Relaxed structures from a DFT study of NH3 adsorbed on Ir(211) precovered with 9.1 NH per nm²

They can include metastable forms and reference structures, such as a clean host or a free molecule. Learned potentials proposed many of the starting structures, and made any amorphous part.

A slab (H13Ir72N11), relaxed in rev-vdW-DF2 with the first 36 atoms held:
96
Lattice="10.5678 0 0 -2.1136 10.3543 0 0 0 25" pbc="T T F"
Ir 9.511 0.863 6
Ir 7.397 2.589 6
Ir 5.284 4.314 6
Ir 3.17 6.04 6
Ir 1.057 7.766 6
Ir -1.057 9.492 6
Ir 3.523 0 6.788
Ir 1.409 1.726 6.788
Ir -0.705 3.451 6.788
Ir 7.75 5.177 6.788
Ir 5.636 6.903 6.788
Ir 3.523 8.629 6.788
Ir 5.988 0.863 7.575
Ir 3.875 2.589 7.575
Ir 1.761 4.314 7.575
Ir -0.352 6.04 7.575
Ir 8.102 7.766 7.575
Ir 5.988 9.492 7.575
Ir 0 0 8.363
Ir 8.454 1.726 8.363
Ir 6.341 3.451 8.363
Ir 4.227 5.177 8.363
Ir 2.114 6.903 8.363
Ir 0 8.629 8.363
Ir 2.466 0.863 9.151
Ir 0.352 2.589 9.151
Ir 8.806 4.314 9.151
Ir 6.693 6.04 9.151
Ir 4.579 7.766 9.151
Ir 2.466 9.492 9.151
Ir 7.045 0 9.938
Ir 4.932 1.726 9.938
Ir 2.818 3.451 9.938
Ir 0.705 5.177 9.938
Ir -1.409 6.903 9.938
Ir 7.045 8.629 9.938
Ir 9.503 0.849 10.709
Ir 7.394 2.581 10.702
Ir 5.276 4.305 10.706
Ir 3.16 6.034 10.707
Ir 1.052 7.745 10.695
Ir -1.067 9.491 10.706
Ir 5.63 6.897 11.441
Ir 1.403 1.715 11.462
Ir 9.852 3.43 11.511
Ir 7.749 5.173 11.49
Ir 3.517 8.624 11.476
Ir 1.389 10.346 11.508
Ir 5.986 0.877 12.29
Ir 3.876 2.596 12.273
Ir 1.773 4.311 12.308
Ir -0.361 6.028 12.297
Ir 8.109 7.769 12.296
Ir 5.98 9.475 12.303
Ir -0.024 8.597 13.037
Ir 8.425 1.726 13.06
Ir 6.352 3.425 13.064
Ir 4.232 5.126 13.134
Ir 2.063 6.872 13.116
Ir 8.425 10.339 13.145
Ir 0.348 2.599 13.83
Ir 8.774 4.297 13.844
Ir 6.718 6.028 13.796
Ir 2.45 0.843 13.906
Ir 4.591 7.782 13.866
Ir 2.44 9.479 13.906
Ir 7.17 0.052 14.701
Ir 5.013 1.77 14.722
Ir 2.793 3.568 14.713
Ir 0.665 5.175 14.697
Ir -1.362 6.915 14.697
Ir 7.036 8.67 14.709
N 0.655 0.884 14.821
N 4.998 6.015 14.784
N 2.798 7.73 14.778
N 3.725 0.248 15.341
H 0.439 0.499 15.749
H 4.631 5.779 15.715
H 2.621 7.283 15.694
N 8.284 3.755 15.841
N 6.601 1.502 15.949
H 7.67 2.886 15.904
N 2.25 5.078 15.93
N 8.554 8.319 15.903
N 4.131 3.002 15.967
N -0.397 5.991 16.154
N 5.934 9.438 16.168
H 7.799 4.553 16.263
H 1.351 10.301 16.29
H 9.16 3.623 16.357
H 4.639 3.599 16.632
H 0.11 6.574 16.84
H 6.321 1.122 16.868
H 1.977 4.71 16.859
H 8.396 8.101 16.898
H 6.413 10 16.892

A slab (H13Ir72N11), relaxed in rev-vdW-DF2 with the first 36 atoms held:
96
Lattice="10.5678 0 0 -2.1136 10.3543 0 0 0 25" pbc="T T F"
Ir 9.511 0.863 6
Ir 7.397 2.589 6
Ir 5.284 4.314 6
Ir 3.17 6.04 6
Ir 1.057 7.766 6
Ir -1.057 9.492 6
Ir 3.523 0 6.788
Ir 1.409 1.726 6.788
Ir -0.705 3.451 6.788
Ir 7.75 5.177 6.788
Ir 5.636 6.903 6.788
Ir 3.523 8.629 6.788
Ir 5.988 0.863 7.575
Ir 3.875 2.589 7.575
Ir 1.761 4.314 7.575
Ir -0.352 6.04 7.575
Ir 8.102 7.766 7.575
Ir 5.988 9.492 7.575
Ir 0 0 8.363
Ir 8.454 1.726 8.363
Ir 6.341 3.451 8.363
Ir 4.227 5.177 8.363
Ir 2.114 6.903 8.363
Ir 0 8.629 8.363
Ir 2.466 0.863 9.151
Ir 0.352 2.589 9.151
Ir 8.806 4.314 9.151
Ir 6.693 6.04 9.151
Ir 4.579 7.766 9.151
Ir 2.466 9.492 9.151
Ir 7.045 0 9.938
Ir 4.932 1.726 9.938
Ir 2.818 3.451 9.938
Ir 0.705 5.177 9.938
Ir -1.409 6.903 9.938
Ir 7.045 8.629 9.938
Ir 9.506 0.855 10.713
Ir 7.396 2.587 10.711
Ir 5.277 4.31 10.701
Ir 3.156 6.03 10.697
Ir 1.055 7.761 10.704
Ir -1.07 9.484 10.701
Ir 1.408 1.722 11.444
Ir -0.703 3.453 11.464
Ir 7.75 5.182 11.455
Ir 5.612 6.893 11.481
Ir 3.513 8.622 11.457
Ir 1.424 10.314 11.523
Ir 6.007 0.894 12.253
Ir 3.879 2.576 12.293
Ir 1.747 4.3 12.308
Ir -0.366 6.035 12.315
Ir 8.098 7.766 12.282
Ir 5.988 9.491 12.313
Ir 8.41 1.68 13.13
Ir 4.203 5.16 13.051
Ir 2.078 6.865 13.119
Ir -0.014 8.61 13.054
Ir 6.294 3.431 13.15
Ir 8.43 10.297 13.161
Ir 2.443 0.838 13.791
Ir 6.668 6.085 13.792
Ir 4.599 7.705 13.84
Ir 0.388 2.603 13.896
Ir 2.414 9.496 13.94
Ir 8.787 4.356 13.963
Ir 4.896 1.686 14.636
Ir 4.897 10.321 14.648
Ir 2.862 3.587 14.726
Ir 0.746 5.199 14.72
Ir -1.324 7.003 14.712
Ir 7.036 8.594 14.728
N 0.74 0.824 14.816
N 9.153 2.571 14.769
N 6.944 4.4 14.801
N 2.826 7.7 14.773
N 5.274 0.008 15.654
H 8.942 2.197 15.705
H 6.639 4.116 15.741
H 2.491 7.427 15.707
H 0.398 0.57 15.752
N 4.263 2.981 15.947
N 0.191 6.656 15.979
N 6.331 10.001 15.972
N 8.151 7.792 16.113
N 1.717 4.277 16.181
H 2.765 10.041 16.564
H 0.5 10.181 16.788
H 4.074 2.787 16.94
H 2.174 4.876 16.889
H -0.141 6.263 16.877
H 8.535 8.315 16.913
H 0.721 8.552 16.861
H 6.066 9.665 16.91
N 0.974 9.443 17.319
H 0.593 9.44 18.267

A slab (H13Ir72N11), relaxed in rev-vdW-DF2 with the first 36 atoms held:
96
Lattice="10.5678 0 0 -2.1136 10.3543 0 0 0 25" pbc="T T F"
Ir 9.511 0.863 6
Ir 7.397 2.589 6
Ir 5.284 4.314 6
Ir 3.17 6.04 6
Ir 1.057 7.766 6
Ir -1.057 9.492 6
Ir 3.523 0 6.788
Ir 1.409 1.726 6.788
Ir -0.705 3.451 6.788
Ir 7.75 5.177 6.788
Ir 5.636 6.903 6.788
Ir 3.523 8.629 6.788
Ir 5.988 0.863 7.575
Ir 3.875 2.589 7.575
Ir 1.761 4.314 7.575
Ir -0.352 6.04 7.575
Ir 8.102 7.766 7.575
Ir 5.988 9.492 7.575
Ir 0 0 8.363
Ir 8.454 1.726 8.363
Ir 6.341 3.451 8.363
Ir 4.227 5.177 8.363
Ir 2.114 6.903 8.363
Ir 0 8.629 8.363
Ir 2.466 0.863 9.151
Ir 0.352 2.589 9.151
Ir 8.806 4.314 9.151
Ir 6.693 6.04 9.151
Ir 4.579 7.766 9.151
Ir 2.466 9.492 9.151
Ir 7.045 0 9.938
Ir 4.932 1.726 9.938
Ir 2.818 3.451 9.938
Ir 0.705 5.177 9.938
Ir -1.409 6.903 9.938
Ir 7.045 8.629 9.938
Ir 9.503 0.861 10.695
Ir 7.392 2.582 10.684
Ir 5.284 4.306 10.695
Ir 3.166 6.04 10.701
Ir 1.051 7.759 10.699
Ir -1.057 9.488 10.701
Ir 3.523 0.01 11.459
Ir 1.394 1.733 11.456
Ir 9.864 3.426 11.53
Ir 7.725 5.173 11.53
Ir 5.646 6.89 11.456
Ir 3.532 8.631 11.459
Ir 5.972 0.842 12.311
Ir 3.858 2.566 12.315
Ir 1.774 4.345 12.252
Ir -0.351 6.042 12.295
Ir 8.13 7.785 12.252
Ir 5.97 9.471 12.315
Ir 8.422 1.72 13.046
Ir 6.341 3.419 13.045
Ir 4.204 5.105 13.078
Ir 2.078 6.858 13.133
Ir -0.037 8.585 13.133
Ir 8.388 10.318 13.078
Ir 8.737 4.23 13.848
Ir 2.45 0.864 13.937
Ir 0.309 2.625 13.919
Ir 6.738 6.005 13.919
Ir 4.584 7.75 13.937
Ir 2.515 9.552 13.902
Ir 2.832 3.427 14.638
Ir 7.018 8.638 14.638
Ir 7.151 0.164 14.742
N 0.589 0.832 14.736
Ir 5.071 1.863 14.743
Ir 0.703 5.157 14.655
N 4.925 5.921 14.736
Ir 9.139 6.897 14.654
N 2.795 7.773 14.775
N 0.716 9.47 14.775
H 0.208 0.532 15.65
H 4.707 5.487 15.649
N 1.093 3.471 15.66
N 7.41 6.942 15.66
H 2.508 7.491 15.721
H 0.497 9.133 15.721
N 8.246 3.627 15.865
H 8.511 2.638 15.972
N 4.3 3.251 15.982
H 7.225 3.699 15.977
N -0.049 6.412 15.976
N 6.552 10.041 15.982
N 6.034 0.918 16.181
H 0.892 3.186 16.628
H 8.726 4.206 16.56
H 7.171 6.69 16.628
H 6.474 1.457 16.945
H 4.033 2.859 16.9
H 6.221 9.701 16.9
H -0.258 6.156 16.953

A slab (H13Ir72N11), relaxed in rev-vdW-DF2 with the first 36 atoms held:
96
Lattice="10.5678 0 0 -2.1136 10.3543 0 0 0 25" pbc="T T F"
Ir 9.511 0.863 6
Ir 7.397 2.589 6
Ir 5.284 4.314 6
Ir 3.17 6.04 6
Ir 1.057 7.766 6
Ir -1.057 9.492 6
Ir 3.523 0 6.788
Ir 1.409 1.726 6.788
Ir -0.705 3.451 6.788
Ir 7.75 5.177 6.788
Ir 5.636 6.903 6.788
Ir 3.523 8.629 6.788
Ir 5.988 0.863 7.575
Ir 3.875 2.589 7.575
Ir 1.761 4.314 7.575
Ir -0.352 6.04 7.575
Ir 8.102 7.766 7.575
Ir 5.988 9.492 7.575
Ir 0 0 8.363
Ir 8.454 1.726 8.363
Ir 6.341 3.451 8.363
Ir 4.227 5.177 8.363
Ir 2.114 6.903 8.363
Ir 0 8.629 8.363
Ir 2.466 0.863 9.151
Ir 0.352 2.589 9.151
Ir 8.806 4.314 9.151
Ir 6.693 6.04 9.151
Ir 4.579 7.766 9.151
Ir 2.466 9.492 9.151
Ir 7.045 0 9.938
Ir 4.932 1.726 9.938
Ir 2.818 3.451 9.938
Ir 0.705 5.177 9.938
Ir -1.409 6.903 9.938
Ir 7.045 8.629 9.938
Ir 9.504 0.854 10.699
Ir 7.391 2.584 10.683
Ir 5.28 4.308 10.699
Ir 3.162 6.035 10.706
Ir 1.054 7.754 10.703
Ir -1.058 9.49 10.708
Ir 1.404 1.732 11.436
Ir 3.519 0.011 11.463
Ir 9.84 3.441 11.49
Ir 7.724 5.173 11.533
Ir 5.639 6.882 11.464
Ir 3.526 8.624 11.465
Ir 5.967 0.843 12.305
Ir 3.864 2.569 12.318
Ir 1.754 4.319 12.284
Ir -0.359 6.043 12.303
Ir 8.131 7.786 12.254
Ir 5.98 9.471 12.316
Ir 8.42 1.714 13.036
Ir 6.354 3.422 13.05
Ir 4.202 5.096 13.084
Ir 2.066 6.848 13.14
Ir -0.039 8.593 13.137
Ir 8.4 10.334 13.124
Ir 0.346 2.62 13.761
Ir 8.781 4.217 13.847
Ir 2.436 0.897 13.949
Ir 6.746 5.997 13.92
Ir 4.581 7.752 13.941
Ir 2.506 9.554 13.895
Ir 9.145 6.882 14.631
Ir 7.029 8.633 14.646
Ir 7.144 0.154 14.735
Ir 5.061 1.838 14.722
Ir 2.821 3.467 14.713
Ir 0.738 5.112 14.723
N 4.934 5.924 14.737
N 0.588 0.935 14.785
N 2.787 7.779 14.775
N 0.708 9.492 14.774
H 4.73 5.484 15.649
H 0.239 0.63 15.706
N 7.426 6.93 15.658
H 2.492 7.515 15.724
H 0.494 9.149 15.72
H 8.448 2.537 15.876
N 4.379 3.266 15.945
N 8.358 3.564 15.86
N -0.012 6.47 15.944
N 6.519 10.014 15.986
H 7.388 3.809 16.094
N 6.016 0.899 16.173
N 1.634 4.096 16.171
H 9.019 3.976 16.527
H 7.194 6.669 16.626
H 6.454 1.446 16.933
H 4.133 2.92 16.887
H 2.07 4.639 16.936
H -0.196 6.252 16.934
H 6.189 9.683 16.906

A slab (H13Ir72N11), relaxed in rev-vdW-DF2 with the first 36 atoms held:
96
Lattice="10.5678 0 0 -2.1136 10.3543 0 0 0 25" pbc="T T F"
Ir 9.511 0.863 6
Ir 7.397 2.589 6
Ir 5.284 4.314 6
Ir 3.17 6.04 6
Ir 1.057 7.766 6
Ir -1.057 9.492 6
Ir 3.523 0 6.788
Ir 1.409 1.726 6.788
Ir -0.705 3.451 6.788
Ir 7.75 5.177 6.788
Ir 5.636 6.903 6.788
Ir 3.523 8.629 6.788
Ir 5.988 0.863 7.575
Ir 3.875 2.589 7.575
Ir 1.761 4.314 7.575
Ir -0.352 6.04 7.575
Ir 8.102 7.766 7.575
Ir 5.988 9.492 7.575
Ir 0 0 8.363
Ir 8.454 1.726 8.363
Ir 6.341 3.451 8.363
Ir 4.227 5.177 8.363
Ir 2.114 6.903 8.363
Ir 0 8.629 8.363
Ir 2.466 0.863 9.151
Ir 0.352 2.589 9.151
Ir 8.806 4.314 9.151
Ir 6.693 6.04 9.151
Ir 4.579 7.766 9.151
Ir 2.466 9.492 9.151
Ir 7.045 0 9.938
Ir 4.932 1.726 9.938
Ir 2.818 3.451 9.938
Ir 0.705 5.177 9.938
Ir -1.409 6.903 9.938
Ir 7.045 8.629 9.938
Ir 9.508 0.855 10.71
Ir 7.396 2.587 10.712
Ir 5.277 4.312 10.697
Ir 3.156 6.028 10.697
Ir 1.054 7.76 10.711
Ir -1.071 9.485 10.7
Ir 1.41 1.722 11.448
Ir -0.701 3.453 11.462
Ir 7.753 5.181 11.453
Ir 5.615 6.891 11.477
Ir 3.512 8.624 11.456
Ir 1.427 10.308 11.529
Ir 6.007 0.895 12.254
Ir 3.88 2.576 12.29
Ir 1.745 4.297 12.31
Ir -0.362 6.033 12.324
Ir 8.099 7.767 12.286
Ir 5.985 9.499 12.308
Ir 4.205 5.157 13.047
Ir 8.415 1.68 13.134
Ir 6.288 3.435 13.145
Ir 2.082 6.861 13.133
Ir -0.02 8.611 13.055
Ir 8.431 10.296 13.161
Ir 2.451 0.839 13.794
Ir 6.676 6.098 13.795
Ir 4.598 7.715 13.814
Ir 0.393 2.607 13.903
Ir 8.781 4.338 13.923
Ir 2.393 9.478 13.985
Ir 4.88 1.702 14.628
Ir 4.884 10.335 14.645
Ir 2.888 3.585 14.727
Ir 0.77 5.171 14.724
Ir -1.394 7.022 14.711
Ir 7.04 8.601 14.735
N 0.751 0.827 14.811
N 9.156 2.573 14.775
N 6.948 4.403 14.793
N 2.856 7.681 14.785
N 5.266 0.033 15.675
H 8.937 2.219 15.716
H 6.645 4.105 15.731
H 2.684 7.351 15.748
H 0.453 0.568 15.759
N 0.07 6.554 15.898
N 4.351 3.059 15.969
N 6.312 9.989 15.962
N 1.776 4.297 16.191
N 8.051 7.717 16.178
H 2.92 10.117 16.638
H 4.462 5.333 16.702
H 4.932 6.887 16.667
H 4.052 2.741 16.903
H 2.254 4.937 16.851
H -0.019 6.454 16.917
H 8.488 8.302 16.909
H 6.081 9.694 16.922
N 4.293 6.244 17.151
H 4.631 6.166 18.114
